| Compound | Case | Theory | Remark | Result |
|---|---|---|---|---|
| Ir(111), with a quarter layer of O in fcc hollows (2×2), after adsorbing 3.9 Cl per nm² | 1.02 nm^2 surface supercell | RPBE//r²SCAN+rVV10 | r2SCAN+rVV10 missed its lab check on level shifts | vacuum level relative to the Fermi level 6.29 eV; Φ(modified) − Φ(unmodified) 0.86 eV |
| slab model of the tetragonal ZrO2 (112) surface (P42/nmc, free-standing, 5 cation layers) | 3.6 x 3.6 x 5.2 Å reference cell for hkl, uncovered surfaces, symmetry kept fixed | r²SCAN+rVV10 | not checked against measurements; keeps its phase only while its symmetry is held | surface energy per unit area (mean of both faces) 1.98 J m⁻²; energy with respect to the bulk monoclinic (P21/c) phase 974.3 meV per cation; ΔE above the lowest-energy configuration found for the same film 53 meV per cation; abs(E_vac(top face) − E_vac(bottom face)) 0.00 eV |
| hydroxylated α-Al2O3(0001), with 15.3 bridging OH per nm² | band of the O-H stretch of OH bonded to two Al (the lower in wavenumber of 2 such; one mode per cell) at the reacting site before the step O-H* + SiMe3(NMe2) → O-SiMe3* + HNMe2, 1.4 nm² cell | PBEsol | not checked against measurements | IR band intensity per simulation cell (electric field along the surface normal) 6.8 km/mol |
| wet-etch step in which aqueous H2PO4⁻ breaks the Mo-O bond of the MoO3 cluster model MoO2(OH)-OMoO2OH | 3 extra explicit H2O, [etchant] = 1 M, incoming ligand coordinates to the metal first | r²SCAN-D4/SMD//B3LYP-D4 | this method missed its lab check; the change with temperature is unreliable; the vibrations don't confirm a saddle; the metal has fewer neighbors than in many solids, so may react far more easily than its film; the metal may hold too few waters; ωB97M-V's barriers on metals are below measured ones; forms with a further bridge, which can be much lower, were left out | log10(k_Eyring/s⁻¹) per bond at 80 °C with 1 mol/L etchant 8.5; log10(k_Eyring/s⁻¹) per bond at 160 °C with 1 mol/L etchant 9.3 |